Computed values

Calculations on KLi2BAs2 in I4/mmm with r2SCAN+rVV10 yield a total magnetic moment per atom of 0.0 μB per atom.
Calculations on orthorhombic NaHf2N3 in No. 63 with r2SCAN, averaged at 300 K yield an average hole effective mass of 0.354 mₑ.
With r2SCAN+rVV10, we obtain for orthorhombic K5Pd2As2 in No. 63 a highest plasma frequency ω_p in any direction of 2.49 eV and a ratio of the largest to the intermediate principal plasma frequency of 3.2.
Calculations on trigonal RbKWO4 in No. 156 with r²SCAN yield an average volume per atom of 20 Å³ per atom.
With PBEsol, for the best-conducting or the mean polarisation, we obtain for LiMg2Ga2 in R-3m (wavelength: 250, thickness: 10) a lowest plasmon energy for the most conductive or the average polarisation of 12.38 eV.
With r2SCAN+rVV10, we obtain for rhombohedral NaHCl2 in No. 166 a total magnetic moment per atom of 0.0 μB per atom.
Calculations on NbO2(ClO2) in P21 with PBEsol yield a high-frequency dielectric constant of 5.00, a lowest optical phonon frequency at Γ of 43 cm-1, a top of the phonon spectrum at Γ with the LO–TO correction applied of 913 cm-1, a combined spectral width of the hyperbolic regions of 647 cm-1 and a lowest polar phonon frequency of 43 cm-1.
Calculations on hexagonal CaGaSn in No. 194 with r²SCAN yield a flat-surface solar absorptance of 47 %, a quasi-static Q_LSPR (−ε_1/ε_2) at 300 nm of 0.58, a reflectance R at λ = 300 nm of 55 %, a light transmittance τ_v of a layer of thickness 10 nm under daylight illumination of 14 % and a ΔR between polarizations at 300 nm of 26 points.
Calculations on orthorhombic RuRhAs2 in No. 31 with linear response in PBEsol yield a λ of 0.49.
With r²SCAN, we obtain for orthorhombic Li4CdN2 in No. 71 a theoretical density of 2.82 g cm⁻³, a formation energy ΔE_cp relative to the most competing phases of 74 meV/atom and a cohesive energy E_c of 2.73 eV atom⁻¹.
With r²SCAN, we obtain for orthorhombic In2AsSeBr in No. 31 a conduction-band effective mass of 0.21 mₑ.
With PBEsol, we obtain for fresnoite (Ba2TiSi2O8) a formation energy from the elements of -3.1 eV atom⁻¹.
Calculations on rhombohedral Mg2Pd5HgTl2 in No. 166 with r²SCAN yield a theoretical density of 11.40 g cm⁻³, a formation energy ΔE_cp relative to the most competing phases of 50 meV/atom, a cohesive energy E_c of 3.26 eV atom⁻¹ and a DOS at E_F of 0.37 per eV per atom.
With HSE06, we obtain for trigonal LiAcSbH in No. 156 a formation energy from the elements of -1.1 eV atom⁻¹.
With linear response in PBEsol, we obtain for rhombohedral AcThBiSb in No. 160 a λ of 0.25.
With r2SCAN+rVV10, we obtain for K3OCl in Pnma a formation energy from the elements of -1.6 eV atom⁻¹.